Computed values

compound & symmetry & case & theory & remark & result \\
\hline
oxidation of the Si-H bond of SiH$_{2}$(NH$_{2}$)-H by the HO$_{2}$⁻ anion in aqueous solution, SiH$_{2}$(NH$_{2}$)-H modelling H-rich nitride or polysilazane & - & 1 M etchant, +3 explicit H2O, multi-step oxidation & ωB97M-V/SMD//B3LYP-D4 & this method missed its lab check; probably overstates the barrier, as another protonated group would leave first; probably too high, as this functional overestimates saddles with a long O-O bond & Gibbs energy barrier at 25 °C (largest rise from the reactants or any minimum reached first) 73.8 kJ/mol; log10 of the Eyring rate per bond in s⁻¹ (25 °C, 1 mol/L of etchant) -0.1; log10 of the second-order Eyring rate constant per bond in L mol⁻¹ s⁻¹ (25 °C, dilute limit) 3.7 \\
the reaction AlH2(dmap)* → AlH2* + dmap* on Al/Cu-terminated θ-CuAl2(101) & - & dmap: 1-dimethylamino-2-propoxide & r²SCAN+rVV10//rev-vdW-DF2 & the same calculation in rev-vdW-DF2 missed its lab check; a bond is so stretched that an adsorbate may be little more than its pieces; the barrier may be far too high, as the path may not begin at the reactant's lowest pose; DFT didn't follow the whole path & activation barrier from the adsorbed reactant 1.20 eV \\
H loss from SiH$_{3}$N(CH$_{3}$)$_{2}$* to give SiH$_{2}$N(CH$_{3}$)$_{2}$* and H* on the Si-terminated (10$\bar{1}$2) facet of TaSi$_{2}$ already carrying 11.8 Si adatoms per nm² & - & supercell area of 1.53 nm² & r²SCAN+rVV10//rev-vdW-DF2 & the same calculation in rev-vdW-DF2 missed its lab check on clean surfaces' barriers; the saddle has no imaginary mode on a rigid slab & activation barrier from the adsorbed reactant 0.58 eV; energy of the transition state relative to the gas-phase reactant -0.63 eV \\
HZO & #7 & $\mathrm{H_{i}}$-$\mathrm{Ga_{Hf}}$, polar orthorhombic phase, Hf and Zr in alternate (001) planes, charge +1, spin 1/2, about C1 symmetry, nucleus: Zr with 7 O at 2.04 to 2.28 Å, 2.14 Å from the atom with the most spin & r²SCAN on HSE06 geometries & a lower, rearranged state exists; the isotropic part is numerically unsure by about 3 MHz; the isotropic part lacks core polarization; in a test radical the isotropic part was over 25% off the all-electron value & isotropic ⁹¹Zr hyperfine coupling a 6.85 MHz \\
AlN (0001) face with adsorbed fluorine (F/top-layer Al atomic ratio = 0.75) & - & surface Al atom (bonded to F and 3 N; 1.7 Å below the adsorbate-free surface's top heavy atom; one of 2 alike) beside reacted GaMe3 (split into C2H6Ga (on Al and F) and CH3 (on Al)), θ = 1.00 nm⁻² & r²SCAN on r²SCAN+rVV10 geometries & the slab has an unscreened polarization field; other products may be lower & Bader charge of Al (ground state) 2.43 e; Bader charge of Al (with the core hole, counting its charge) 2.79 e; range of the initial-state Al 2p3/2 shifts over the like atoms (highest less lowest) 0.11 eV \\
interstitial Au in amorphous Ta$_{4}$N & - & geometry-optimized from the largest cavities, site average & RPBE on r²SCAN geometries & not checked against measurements; a learned potential made the glass & solution energy (against bulk Au) -0.32 eV \\
amorphous oxide of In and Zn in the atomic ratio 5:1 & - & In atom (bonded to 6 O; 2.65 Å from the defect) (the higher in coupling of 2 such) at interstitial H (charge -1; as a hydroxyl; nearest metals Zn at 2.4 Å, In at 2.6 Å, In at 2.6 Å, In at 2.7 Å and In at 2.9 Å) & LAK on r²SCAN geometries & such values missed their lab check, which had only other elements; a learned potential made the glass; metals trap two of the electrons, and in HSE06 such forms are almost never as stable as charge +1; includes a lasting rearrangement of the glass & quadrupole coupling C_Q of ¹¹⁵In 159 MHz \\
acid-hydrolytic rupture of the Si–N linkage of Si(NH$_{2}$)$_{2}$(OH)-NHSiH$_{3}$ (a molecular model of silicon nitride) by H$_{3}$O⁺ in aqueous media & - & 2 additional explicit water molecules, 1 M etchant, associative mechanism & ωB97M-V/C-PCM//B3LYP-D4 & this method missed its lab check & Gibbs energy of the reactant complex relative to the separated reactants (25 °C) -38.1 kJ/mol; Gibbs energy of the first transition state relative to the separated reactants (Si-O forms, 25 °C) -20.2 kJ/mol; Gibbs energy of the first intermediate relative to the separated reactants (adduct, 25 °C) -26.2 kJ/mol; Gibbs energy of the second transition state relative to the separated reactants (3 H transfers, 25 °C) -12.9 kJ/mol; Gibbs energy of the second intermediate relative to the separated reactants (adduct, 25 °C) -79.6 kJ/mol; Gibbs energy of the third intermediate relative to the separated reactants (adduct, 25 °C) -50.7 kJ/mol \\